DFT results

[HSE06] ScRuPtSn [#119], (100) facet, 6.4 Å slab: DOS within ~0.2 eV of E_F = 0.510 states/eV per atom
[HSE06] Co3NiSi2 [#31], Co_Si^{0} center (next to 7 Co and 3 Ni), supercell size: 24 atoms: DOS within ~0.4 eV of E_F = 0.229 states/eV per atom, near-E_F spin polarization = 1.12 %, net μ_spin per cell = 18.33 Bohr magnetons, maximum local spin moment = 2.279 Bohr magnetons
[HSE06] TiMo5IrAg [#25], Pt_Ag center, 1/4 substitution: DOS within ~0.4 eV of E_F = 0.717 states/eV per atom
[r²SCAN+D3(BJ)] Ta2WVS8 [Imm2], neutral S vacancy (site 2 of 4), 24-atom cell, from the pure elements: energy of formation = 3.4 eV
[MACE-MPA-0 (machine-learned potential)] Cu2O3 (copper(III) oxide) [#43], Pd_Cu center, 1/12 substitution: energy of substitution = 0.6 eV
[PET-OMat-S (machine-learned potential)] Zr6RuTe2 [P-62m]: formation energy from the elements = -0.6 eV per atom
[r²SCAN+SOC] TaW7 [#115]: DOS within ~0.4 eV of E_F = 0.460 states/eV per atom
[TPSS] WMoSTe3 [P21/m]: directionally averaged hole effective mass (harmonic mean) = 1.959 m₀